We ran HSE06 on FeB-type TiSi [Pnma] (+0.8% biaxial strain in the (100) plane) and found that its lowest optical phonon at the zone centre (negative if imaginary) is 175.4 cm⁻¹.
When Sn3SiGe4 [Amm2] is calculated with GFN1-xTB (tight binding), the lowest optical phonon at the zone centre (negative if imaginary) is 32.76 cm⁻¹.
We ran rev-vdW-DF2 on SnSiSe4 [I-4] and found that its lowest optical phonon at the zone centre (negative if imaginary) is 54.76 cm⁻¹.
We ran PET-OMat-S (machine-learned potential) on GeV2C2Sn [P3m1] and found that its lowest optical phonon at the zone centre (negative if imaginary) is -26.23 cm⁻¹.